Calculated properties

Formula	Case	Theory	Remark	Nearest surface Si distance from adsorbate Br [angstrom]	Length of the longest Nb-Br bond within the adsorbed species [angstrom]
adsorbed NbBr5 on Si-terminated NbSi2(10-12) carrying 5.2 pre-adsorbed I per nm²	surface cell area 1.53 nm²	rev-vdW-DF2	an adsorbed state may be short-lived	2.59	2.71